Simulation summary

Q: What does rev-vdW-DF2 give for neutral Mo(Te) in hexagonal MoTe2 (Te-rich chemical potentials, 24 atoms per supercell, biaxial ε_∥ = +2% in (0001))?
A: The formation energy E_f is 4.96 eV.

Task: estimate the vdW-DF-C09 result for neutral Vac(V) in Nb2VN3 (niobium vanadium nitride) in P-6m2, #187 (relative to the pure elements, supercell of 24 atoms) (remark: doubtful: it includes the strain energy of another functional's geometry).
Answer: formation energy E_f 4.80 eV

Task: estimate the MACE-MPA-0 (machine-learned potential) result for neutral V(Ti) in BaTiO3 (barium titanium oxide) in Pm, #6 (relative to the pure elements, supercell of 30 atoms).
Answer: formation energy E_f 13.47 eV

Q: What does PBEsol give for neutral V(Cd) in Sc-Cd compound ScCd3 in P6_3/mmc, #194 (supercell size: 24 atoms, chemical potential limit: Cd-rich)?
A: The formation energy E_f is 1.33 eV.

Task: estimate the PET-OMAD-S (machine-learned potential) result for neutral V(Ir) in Li-Ir-In compound Li2IrIn in F-43m, #216 (relative to the pure elements, supercell of 32 atoms).
Answer: formation energy E_f 0.19 eV

Task: estimate the r2SCAN+rVV10 result for neutral Mo(Te) (site 4 of 4) in Mo3ReTe8 (molybdenum rhenium telluride) in Pmm2, #25 (relative to the pure elements, supercell of 24 atoms).
Answer: formation energy E_f 4.39 eV

Task: estimate the PBE result for neutral V(O) in low cristobalite (SiO2) (supercell size: 24 atoms, chemical potential limit: Si-rich).
Answer: formation energy E_f 0.85 eV

Q: What does PBE give for neutral V(Ti) in FeB-type TiSi (supercell size: 32 atoms, chemical potential limit: Si-rich)?
A: The formation energy E_f is 1.71 eV.

Task: estimate the rev-vdW-DF2 result for neutral Se(Ge) in rhombohedral GeSe (supercell size: 32 atoms, chemical potential limit: Se-rich) (remark: doubtful: it includes the strain energy of another functional's geometry).
Answer: formation energy E_f 0.92 eV

Q: What does RPBE give for neutral V(Ge) (site 6 of 8) in Ge4 Si3 in Cm, #8 (supercell size: 42 atoms, chemical potential limit: Ge-rich) (remark: doubtful: it includes the strain energy of another functional's geometry)?
A: The formation energy E_f is 1.52 eV.

Task: estimate the r2SCAN result for neutral In(Al) (site 1 of 2) in ordered Al0.75In0.25 in I4/mmm, #139 (supercell size: 36 atoms, chemical potential limit: In-rich) (remark: doubtful: it includes the strain energy of another functional's geometry).
Answer: formation energy E_f 0.27 eV

Task: estimate the PET-OMat-S+D3(BJ) (machine-learned potential) result for neutral V(Sc) (site 1 of 3) in Sc3BiO6 (scandium bismuth oxide) in R3, #146 (relative to the pure elements, supercell of 40 atoms).
Answer: formation energy E_f 10.59 eV

Q: What does SevenNet-0 (machine-learned potential) give for neutral V(O) (site 3 of 6) in ordered Hf0.75Zr0.25O2 in Amm2, #38 (relative to the pure elements, supercell of 24 atoms)?
A: The formation energy E_f is 6.74 eV.

Q: What does PBE+D3(BJ) give for neutral V(O) (next to 3 Si) in Mg1 O3 Si1 in C2/m, #12 (relative to the pure elements, supercell of 30 atoms) (remark: doubtful: it includes the strain energy of another functional's geometry)?
A: The formation energy E_f is 6.35 eV.

Q: What does r2SCAN give for neutral V(Zn) (site 2 of 2) in MnZnO2 (manganese zinc oxide) in P1, #1 (relative to the pure elements, supercell of 32 atoms) (remark: doubtful: it includes the strain energy of another functional's geometry)?
A: The formation energy E_f is 3.07 eV.

Q: What does PBEsol give for neutral Al(i) in Al1 As1 Ga1 Sb1 in R3m, #160 (relative to the pure elements, supercell of 28 atoms)?
A: The formation energy E_f is 1.97 eV.

Q: What does PBEsol give for a neutral Si-on-Co antisite in HfCoNiSi2 in I-4m2 (25-atom cell, from the pure elements)?
A: The formation energy E_f is 1.50 eV.

Q: What does PET-OMAD-S (machine-learned potential) give for neutral Mo(Hf) in Hf-Zr-W-Mo compound HfZrWMo3 in R3m, #160 (relative to the pure elements, supercell of 24 atoms)?
A: The formation energy E_f is 1.63 eV.

Q: What does PET-MAD-S 1.6 (machine-learned potential) give for neutral Na(Ag) (next to 6 Cl) in Ag2 Br1 Cl3 Na2 in Pmm2, #25 (biaxial ε_∥ = +2.4%, (001) plane in the ordered lattice's basis, cell size 32 atoms, μ_i at pure-element values)?
A: The formation energy E_f is -2.95 eV.

Task: estimate the MACE-MPA-0 (machine-learned potential) result for neutral V(Si) (site 6 of 7) in ordered Ge0.25Si1.75C in P3m1, #156 (relative to the pure elements, supercell of 36 atoms) (remark: doubtful: it includes the strain energy of another functional's geometry).
Answer: formation energy E_f -0.96 eV

Q: What does r2SCAN give for neutral Ti(Nb) in Ti2TaNbC4 (titanium tantalum niobium carbide) in R3m, #160 (relative to the pure elements, supercell of 32 atoms)?
A: The formation energy E_f is -0.87 eV.

Q: What does PBEsol give for neutral V(Al) (next to 3 Cu and 3 Ni) in Co-Ni-Cu-Al compound CoNiCu2Al6 in P3m1, #156 (relative to the pure elements, supercell of 30 atoms)?
A: The formation energy E_f is 2.35 eV.

Task: estimate the AM05 result for a neutral Al vacancy (4-fold site) in sillimanite (Al2SiO5) in Pnma (32-atom cell, from the pure elements) (remark: doubtful: it includes the strain energy of another functional's geometry).
Answer: formation energy E_f 12.61 eV

Q: What does PET-OMat-S (machine-learned potential) give for neutral V(S) (site 4 of 5) in Mo3 S5 Ta1 Te3 in Pm, #6 (relative to the pure elements, supercell of 24 atoms) (remark: doubtful: it includes the strain energy of another functional's geometry)?
A: The formation energy E_f is 2.63 eV.

Q: What does MACE-MPA-0 (machine-learned potential) give for neutral V(Sb) in a sheet of Cd1 Sb1 Se3 (relative to the pure elements, supercell of 30 atoms)?
A: The formation energy E_f is 1.07 eV.

Q: What does SevenNet-0 (machine-learned potential) give for neutral Ti(Co) (site 1 of 3) in MgTiCo6C2 (magnesium titanium cobalt carbide) in P4/mmm, #123 (relative to the pure elements, supercell of 40 atoms)?
A: The formation energy E_f is -0.36 eV.

Q: What does rVV10 give for neutral V(Mo) in Mo1 S1 Te3 W1 in P3m1, #156 (relative to the pure elements, supercell of 24 atoms)?
A: The formation energy E_f is 3.20 eV.

Q: What does WC give for neutral V(O) (3-fold site) in ScInO3 (scandium indium oxide) in P6_3/mmc, #194 (relative to the pure elements, supercell of 30 atoms) (remark: doubtful: it includes the strain energy of another functional's geometry)?
A: The formation energy E_f is 6.49 eV.

Q: What does PBE give for a neutral Hf vacancy in Hf2S in P63/mmc (24-atom cell, S-rich)?
A: The formation energy E_f is 1.28 eV.

Q: What does PBEsol give for neutral V(W) (next to 1 Mo, 1 Ta and 6 W) in Ta-W-Mo compound TaW5Mo2 in Pm, #6 (relative to the pure elements, supercell of 32 atoms)?
A: The formation energy E_f is 3.99 eV.

Task: estimate the PBE result for neutral V(S) (site 6 of 6) in Mo1 S3 Se1 W1 in P3m1, #156 (relative to the pure elements, supercell of 36 atoms) (remark: doubtful: it includes the strain energy of another functional's geometry).
Answer: formation energy E_f 3.01 eV

Task: estimate the PBE+D3 result for a neutral Zn vacancy (site 2 of 2) in MgZn3Te4 in I-42m (32-atom cell, from the pure elements) (remark: doubtful: it includes the strain energy of another functional's geometry).
Answer: formation energy E_f 2.40 eV